First-principles data

beta-Si3N4 (P63/m), Sb on N's site, charge +1, spin 1/2, on the N site with 3 Si at a mean 1.74 Å, about Cs symmetry, nucleus: N with 3 Si at 1.75 to 1.76 Å, 2.69 Å from the atom with the most spin, mean of 2 alike / DD-PBE0 on HSE06 geometries (remark: this charge is never the stable one) / isotropic ¹⁴N hyperfine coupling a: 24.5 MHz / axial ¹⁴N hyperfine coupling b (A∥ = a + 2b): 6.44 MHz / quadrupole coupling eQVzz/h of ¹⁴N: -2.08 MHz / net spin on the atom (in its Voronoi cell): 0.123 electrons